Simulation summary

Task: estimate the r2SCAN+rVV10 result for Si0.5Ge0.5(100)-(2×1), with one H on each dimer atom, after replacing 0.8 H per nm² by Br (1.23 nm² cell) (remark: from a provisional projection; one random arrangement of the alloy).
Answer: mean Br-Si ICOHP (added Br bonded to 1 Si) -6.10 eV and mean Br-Si bond order ICOBI (added Br bonded to 1 Si) 0.89